{"compound": "triclinic SiGe", "space_group": "P1, triclinic", "system": "neutral silicon monovacancy (VSi) (site 4 of 4), Ge-rich limit, 32-atom supercell", "method": "MACE-MPA-0 (machine-learned potential)", "E_f [eV]": 1.97}
{"compound": "GePbCSn", "space_group": "R3m", "method": "rev-vdW-DF2", "a [angstrom]": 4.056, "lattice parameter c [angstrom]": 20.42}
{"compound": "tetragonal Ta2Si3C5", "space_group": "I-4m2, tetragonal", "system": "nitrogen-for-carbon substitution (NC) (site 2 of 3), doped with 20% nitrogen", "method": "DFT-r2SCAN", "density of electronic states g(E) within roughly 0.4 eV on either side of the Fermi level [states/eV per atom]": 0.451}
{"compound": "stishovite (silicon(IV) oxide)", "space_group": "P42/mnm, tetragonal", "system": "(100)-oriented surface, 8.5 Å thick", "experimental value": "SiO2 (phase not stated): electron affinity 0.9 eV", "method": "HSE06@PBE", "electron affinity [eV]": 3.52}
{"compound": "HfZrC2", "space_group": "P4/mmm", "system": "neutral Zr vacancy, 32-atom cell, from the pure elements", "method": "PET-OMat-S (machine-learned potential)", "E_f [eV]": 8.77}
{"compound": "IrSbTe", "space_group": "Pca21", "system": "(100) surface, 16.0 Å film", "method": "DFT-PBEsol", "mean NN distance [angstrom]": 2.601, "z_max − z_min of the slab's atomic positions [angstrom]": 14.38, "minimum interatomic distance [angstrom]": 2.525}
{"compound": "monoclinic AgCu(001) slab", "space_group": "C2/m, monoclinic", "system": "17.2 Å thick", "method": "DFT-r2SCAN", "mean NN distance [angstrom]": 2.578, "z_max − z_min of the slab's atomic positions [angstrom]": 15.70, "minimum interatomic distance [angstrom]": 2.474}
{"compound": "orthorhombic Sc2NbVAl4Sb4", "space_group": "C222, orthorhombic", "method": "DFT (LDA)", "density of electronic states g(E) within roughly 0.4 eV on either side of the Fermi level [states/eV per atom]": 0.554}
{"compound": "orthorhombic aluminum monophosphide (AlP)", "space_group": "Imm2, orthorhombic", "system": "neutral oxygen interstitial defect (O_i), 32-atom supercell at -1% (110) epitaxial strain", "experimental value": "undoped AlP (F-43m): band gap 2.42 eV (298 K)", "method": "HSE06@PBE", "calculated widest band gap in the vicinity of the Fermi level [eV]": 2.064, "calculated energy of the lowest unoccupied state relative to the highest occupied state [eV]": 2.064}
{"compound": "cubic Al4AsP3", "space_group": "P-43m, cubic", "method": "WC", "harmonic mean of the directional hole effective masses [m₀]": 0.311}
{"compound": "orthorhombic BaAg2SnS4(001) slab", "space_group": "I222, orthorhombic", "system": "8.3 Å thick", "method": "SevenNet-l3i5 (machine-learned potential)", "E_surf [J m⁻²]": 0.16}
{"compound": "β-tritin tetranitride", "system": "carbon-for-nitrogen substitution (CN) (site 2 of 2), sublattice concentration 1/16", "method": "RPBE", "total spin moment ms of the cell [μB]": 1, "largest on-site spin moment [μB]": 0.789}
{"compound": "tetragonal Pt2CuAl", "space_group": "P4/mmm, tetragonal", "method": "DFT-PBEsol", "a [angstrom]": 3.944, "lattice parameter c [angstrom]": 3.500}
{"compound": "orthorhombic TaNbC2", "space_group": "Pmm2, orthorhombic", "system": "neutral niobium on the tantalum site (NbTa), cell size N_atoms = 32", "method": "DFT-PBEsol", "mean outward relaxation of the nearest neighbours around the defect [angstrom]": 0.007, "largest displacement of a host atom [angstrom]": 0.007}
{"compound": "cubic LiAg2Cd(110) slab", "space_group": "Fm-3m, cubic", "system": "4.6 Å thick", "method": "PBEsol+D3(BJ)", "work function φ [eV]": 3.75}
{"compound": "ZnSnSb2", "space_group": "I-42d", "system": "(110) surface, 8.9 Å film", "method": "optB88-vdW", "remark": "doubtful: it includes the strain energy of another functional's geometry", "E_surf [J m⁻²]": 0.59}
{"compound": "trigonal zinc tin diarsenide (ZnSnAs2)", "space_group": "P3m1, trigonal", "system": "(11-20)-oriented surface, 6.3 Å thick", "method": "PET-MAD-S 1.6 (machine-learned potential)", "E_surf [J m⁻²]": 0.61}
{"compound": "monoclinic SnGeO4", "space_group": "P2/c, monoclinic", "system": "neutral germanium monovacancy (VGe), cell size N_atoms = 24", "method": "DFT-PBEsol", "total spin moment ms of the cell [μB]": 4, "largest on-site spin moment [μB]": 0.606}
{"compound": "A15 Nb3Ga", "space_group": "Pm-3n, cubic", "system": "neutral gallium monovacancy (VGa), Nb-rich limit, 32-atom supercell", "method": "DFT-PBEsol", "E_f [eV]": 3.18}
{"compound": "rhombohedral CaNiPI", "space_group": "R3m, rhombohedral", "system": "2D sheet, 3L", "method": "DFT-PBE", "remark": "doubtful", "work function φ [eV]": 5.33}
{"compound": "monoclinic InGaO3(100) slab", "system": "6.5 Å thick", "experimental value": "bulk InGaO3 (β-Ga2O3 type, C2/m): band gap 3.3 eV (approximate)", "method": "HSE06@PBE", "remark": "doubtful: differences from other cells or methods may come from unequal k-meshes, smearings or other settings", "calculated Eg (direct) [eV]": 3.363}
{"compound": "hexagonal NaSnSb", "space_group": "P63mc, hexagonal", "system": "neutral tin on the sodium site (SnNa), 24-atom cell, chemical potentials of the pure elements", "method": "DFT-PBEsol", "E_f [eV]": 1.09}
{"compound": "tetragonal MgZrRuIn(110) slab", "space_group": "P4mm, tetragonal", "system": "6.9 Å thick", "method": "PET-OMat-S (machine-learned potential)", "E_surf [J m⁻²]": 1.28}
{"compound": "monoclinic HfZrSi2(100) slab", "space_group": "P21/m, monoclinic", "system": "15.9 Å thick", "method": "DFT-r2SCAN", "density of electronic states g(E) within roughly 0.2 eV on either side of the Fermi level [states/eV per atom]": 0.409}